Computed values

| Formula | Symmetry | System | Theory | Remark | Isotropic HFCC of ²⁹Si [MHz] | ²⁹Si dipolar hyperfine coupling T (A∥ = a_iso + 2T) [MHz] |
|---|---|---|---|---|---|---|
| Si | - | Sn at a substitutional site neighboring N in an interstitial position, charge 0, spin 1/2, about Cs symmetry, nucleus: Si with 1 N at 1.76 Å, 3 Si at 2.32 to 2.65 Å and 1 Sn at 2.63 Å, 2.65 Å from the atom with the most spin | PBEsol on HSE06 geometries | sensitive to the k-mesh; the isotropic part lacks core polarization | -33.5 | -2.01 |
| beta-Si3N4 | - | N-on-Si antisite, charge +2, spin 1/2, about Cs symmetry, nucleus: Si with 4 N at 1.73 to 1.75 Å, 3.35 Å from the atom with the most spin, mean of 2 alike | DD-PBE0 on HSE06 geometries | the isotropic part lacks core polarization | 2.54 | -0.59 |
| sinoite (Si2N2O) | - | N-on-O antisite neighboring H in an interstitial position, charge +1, spin 1/2, about Cs symmetry, nucleus: Si with 1 O at 1.62 Å and 3 N at 1.71 to 1.74 Å, 3.64 Å from the atom with the most spin, mean of 2 alike | DD-PBE0 on HSE06 geometries | the isotropic part lacks core polarization | 4.66 | -0.17 |
| 4H-SiC | P63mc | Cu on Si's site, 4H polytype, charge +1, spin 1, on the hexagonal site of Si, about C1 symmetry, nucleus: Si with 4 C at 1.88 to 1.89 Å, 1.88 Å from the atom with the most spin | r2SCAN on HSE06 geometries | the isotropic part lacks core polarization | 9.34 | -0.30 |
| zinc-blende SiGe | F-43m | C on Si's site next to a vacancy of Si, an ordered alloy, charge -1, spin 1/2, about Cs symmetry, nucleus: Si with 4 Ge at 2.40 to 2.45 Å, 4.33 Å from the atom with the most spin, mean of 2 alike | r2SCAN on HSE06 geometries | the ground state is unsure; may be spin-contaminated; the isotropic part lacks core polarization | -26.9 | -4.06 |
| α-quartz SiO2 | P3_221 | As atom occupying a Si lattice site neighboring an O self-interstitial, charge 0, spin 1/2, about C1 symmetry, nucleus: Si with 4 O at 1.61 to 1.62 Å, 3.02 Å from the atom with the most spin | DD-PBE0 on HSE06 geometries | the isotropic part lacks core polarization | 0.04 | -0.48 |